DFT results

formula, case, theory, remark, "Al 2p3/2 core-level binding energy (CLBE, from the surface's pre-adsorption vacuum level, aligned to one measured peak) [eV]"
"α-Al2O3 (0001) (hydroxylated, bridging OH: 15.3 nm⁻²)", "Al atom (bonded to C and 2 Cl, and to O of the surface) of intact adsorbed AlMeCl2, at a coverage of 0.73/nm²", HSE06 ΔSCF on r2SCAN+rVV10 geometries, "its lab check passed, but had no case like this; its calibration, in a metal, may not carry over", 78.62